Computed values

Formula  System  Theory  Remark  ¹⁷O quadrupolar coupling constant C_Q [MHz]
reduced-density amorphous InGaZnO4 (ρ = 5.53 g cm⁻³)  O atom (bonded to 1 In and 3 Zn; 3.96 Å from the defect) at an O vacancy holding two H (charge 0; as two H on metals; the missing O was bonded to 1 Ga and 2 Zn; nearest metals Zn at 1.7 Å, Ga at 2.2 Å, Zn at 2.6 Å, Zn at 3.3 Å and Ga at 3.7 Å)  LAK on r2SCAN geometries  such values missed their lab check; a learned potential made the glass; includes a lasting rearrangement of the glass  1.84